Formula & Space group & Method & Remark & Formation energy [eV/atom] & lab value \\
\hline
Ta4VC2N3 & P3m1 & LDA & - & -1.03 & - \\
KGaH$_{4}$ (potassium gallium hydride) & #216 & PBEsol & - & -0.18 & - \\
Pb$_{3}$S$_{2}$I$_{2}$ & #12 & PBEsol & - & -0.66 & - \\
Cu$_{4}$SiGeTe$_{6}$ & #8 & AM05 & doubtful: it includes the strain energy of another functional's geometry & -0.06 & - \\
NaLi$_{2}$YAs$_{2}$ (sodium lithium yttrium arsenide) & #164 & r²SCAN & - & -1.11 & - \\
CdCu$_{2}$SiSe$_{4}$ & #121 & PBEsol+D3(BJ) & doubtful: it includes the strain energy of another functional's geometry & -0.22 & - \\
TiPtCu$_{2}$ intermetallic & #63 & AM05 & doubtful: it includes the strain energy of another functional's geometry & -0.40 & - \\
GaIn$_{3}$P$_{2}$Sb$_{2}$ & #160 & r²SCAN & - & -0.28 & - \\
Pb$_{3}$HgSTe$_{3}$ & #160 & rev-vdW-DF2 & - & -0.21 & - \\
Ir$_{2}$InAl intermetallic & #123 & AM05 & - & -0.49 & - \\
K$_{2}$SnHfSe$_{4}$ (potassium tin hafnium selenide) & #10 & SevenNet-l3i5 (machine-learned potential) & - & -1.12 & - \\
ZrTaB4 & Immm & MS-B86bl & - & -0.84 & - \\
TlOsOCl$_{4}$ & #12 & HSE06 & doubtful: it includes the strain energy of another functional's geometry & -0.72 & - \\
Zr$_{2}$TaCN$_{2}$ & #107 & HSE06 & doubtful: it includes the strain energy of another functional's geometry & -1.32 & - \\
TiTeS$_{2}$ & #31 & HSE06+D3(BJ) & - & -1.07 & - \\
Al3Ni2 & Immm & PET-OMat-S (machine-learned potential) & - & -0.37 & Al3Ni2 (hexagonal, P-3m1): formation enthalpy = -282.4 kJ/mol (298 K) \\